Calculated properties

trigonal HfSnSSe3 (P3m1, No. 156) / sX-LDA / calculated smallest direct gap: 1.639 eV
tetragonal KrCl2 (P4_2/mnm, No. 136) / evGW0@r2SCAN / calculated smallest direct gap: 8.078 eV
MgZn4Se5 (R3m) / r2SCANh / calculated smallest direct gap: 2.595 eV
tetragonal Mg4Cl3FAt4 (I-42m, No. 121) / HSE06+D3 / calculated smallest direct gap: 2.587 eV